UNCl [P4/nmm], (100) surface, 15.3 Å film by DFT (PBEsol) => net magnetization 0.67 Bohr magnetons per atom
MnPdS2 [R-3m] by HSE06 hybrid DFT => net magnetization 0.75 Bohr magnetons per atom
MoInO₄ [P2₁/c] by HSEsol => net magnetization 0.17 Bohr magnetons per atom
Fe3As [P63/mmc], (0001) surface, 10.5 Å film by r2SCAN+rVV10 => net magnetization 2.07 Bohr magnetons per atom
Fe₃Ni₄ [Immm] by DFT-LDA => net magnetization 1.46 Bohr magnetons per atom
samarium oxyfluoride [Pnma] by GAM => net magnetization 1.67 Bohr magnetons per atom
Cr₂AgS₄ [C2/m], (001) surface, 15.8 Å thick by DFT-LDA => net magnetization 0.70 Bohr magnetons per atom
Ca₂MnBiO₆ [C2/m], (010) surface, 11.1 Å thick by r2SCAN+rVV10 (remark: not the ground state) => net magnetization 0.28 Bohr magnetons per atom
MnSbTe [P3m1], 2D form, layer count 1 by rev-vdW-DF2+SOC => net magnetization 0.90 Bohr magnetons per atom
Pu₂Ni₂In [P4/mbm], (100) surface, 7.1 Å thick by DFT (PBEsol) (remark: not the ground state) => net magnetization 2.13 Bohr magnetons per atom
chromium dinitride [P6̄m2], (112̄0) surface, 9.4 Å thick by PBEsol+U (remark: doubtful) => net magnetization 0.33 Bohr magnetons per atom
TiMnFePt [F4̄3m] by AM05 => net magnetization 1.23 Bohr magnetons per atom
Hf₂TiCrC₄ [C2/m], (010) surface, 4.7 Å thick by r2SCAN meta-GGA => net magnetization 0.06 Bohr magnetons per atom
Sc3Mn2PdGe3 [Amm2], (010) surface, 11.3 Å film by HSE03 (remark: not the ground state) => net magnetization 0.94 Bohr magnetons per atom
Pt₅Ni₄ [I4/mmm], (110) surface, 5.7 Å thick by r2SCAN meta-GGA => net magnetization 0.63 Bohr magnetons per atom
vanadium(III) oxyfluoride [P4₁2₁2] by HSE06 hybrid DFT => net magnetization 0.67 Bohr magnetons per atom
CrAl3, (0001) film, about 9 Å thick, with In for the outermost Al by DFT-LDA => net magnetization 0.30 Bohr magnetons per atom
RhCoZnAl [F4̄3m], (110) surface, 8.2 Å thick by r2SCAN meta-GGA => net magnetization 0.32 Bohr magnetons per atom
CrMn3Te8 [R-3m], sheet, 1 layer by HSE03 => net magnetization 0.95 Bohr magnetons per atom
TaMnPt₂ [I4/mmm], (100) surface, 5.8 Å thick by r2SCAN meta-GGA => net magnetization 0.88 Bohr magnetons per atom
Mn₃Ir [Pm3̄m], (111) surface, 4.1 Å thick by v2-sregTM (remark: doubtful: the cells may be in different spin or electronic states, so their differences needn't come from the stated change) => net magnetization 0.00 Bohr magnetons per atom
TiMnRhCo [F4̄3m], (110) surface, 4.2 Å thick by AM05 => net magnetization 1.02 Bohr magnetons per atom
Hf4Mn2FeCo5 [C2/m] by HSE06 hybrid DFT => net magnetization 1.07 Bohr magnetons per atom
TbAl2Ge2 [P-3m1] by HISS => net magnetization 1.09 Bohr magnetons per atom
Co8MnAl3Ga4 [Pm-3m] by HSE06 hybrid DFT => net magnetization 0.62 Bohr magnetons per atom
double perovskite La₂NiRuO₆ by HSE06 hybrid DFT => net magnetization 0.40 Bohr magnetons per atom
Sc₂CoGa [Fm3̄m] by DFT-LDA (remark: not the ground state) => net magnetization 0.00 Bohr magnetons per atom
PtNi₂Cu₃ [Cm], (010) surface, 3.9 Å thick by DFT (PBEsol) (remark: doubtful) => net magnetization 0.22 Bohr magnetons per atom
Ni₈Sb [I4/mmm] by HSE06 hybrid DFT => net magnetization 0.56 Bohr magnetons per atom
KMoPO5Cl [P4/nmm], (100) surface, 9.7 Å film by r2SCAN meta-GGA => net magnetization 0.11 Bohr magnetons per atom
BaSrMn₂F₁₂ [R3̄m] by AM05 => net magnetization 0.38 Bohr magnetons per atom
Fe₈Co₂Pd₄CuNi [I4/mmm] by r2SCAN meta-GGA => net magnetization 1.79 Bohr magnetons per atom